Simulation summary

* Ga₂Pt₂Ca (space group I4/mmm, No. 139): r²SCAN absorptive part of the interband relative permittivity at 3 eV 5.9, absorptive part of the interband relative permittivity at 5 eV 6.5
* W₇Ti (space group P4/mmm, No. 123): r²SCAN Ti–W nearest-neighbor distance 2.74 angstrom, W–W nearest-neighbor distance 2.74 angstrom
* CsCrAs₂O₈ (space group C2/m, No. 12): r²SCAN+U As–O nearest-neighbor distance 1.63 angstrom, Cr–O nearest-neighbor distance 1.85 angstrom, Cs–O nearest-neighbor distance 3.07 angstrom
* Al₂MgSc (space group P4/mmm, No. 123): r²SCAN 3d orbital population per Sc atom (occupied states) 2.2, band center ε_3d − E_F of occupied Sc states -1.56 eV, 3p orbital population per Al atom (occupied states) 2.6, band center ε_3p − E_F of occupied Al states -2.69 eV
* ZnPd₃Hf₂ (space group P4mm, No. 99): r²SCAN absorptive part of the interband relative permittivity at 3 eV 13, absorptive part of the interband relative permittivity at 5 eV 15
* PtMg₁₁Sr (space group C2/m, No. 12): r²SCAN 5d orbital population per Pt atom (occupied states) 9.5, band center ε_5d − E_F of occupied Pt states -3.22 eV
* In₂CdPbBr₆ (space group P4mm, No. 99): r²SCAN+rVV10 conduction-band effective mass 0.41 m0
* potassium nickel phosphate (KNiPO₄) (space group Pna2₁, No. 33): r²SCAN+U magnetic moment per atom 0.0 μB per atom
* CaBaF₄ (space group I4₁/amd, No. 141): r²SCAN ΔE_f -4.2 eV/atom
* Dy3Si3O10F (space group P21/c): r²SCAN conduction-band effective mass 0.53 m0
* MnMgBr₆ (space group P-31m, No. 162): r²SCAN+U+rVV10 unsigned quadrupole coupling constant (QCC) of Mn 0.370 MHz, highest ν_NQR(Mn) 0.111 MHz, V_zz(Br) 40.4 ×10²¹ V/m², asymmetry parameter of the electric field gradient at Br 0.47, unsigned quadrupole coupling constant (QCC) of Br 302 MHz, highest ν_NQR(Br) 156 MHz
* Ir₃Hf₂Sc (space group P4/mmm, No. 123): r²SCAN average atomic basin volume of scandium from Bader analysis 9.8 Å3, average atomic basin volume of hafnium from Bader analysis 12.2 Å3, average atomic basin volume of iridium from Bader analysis 22.9 Å3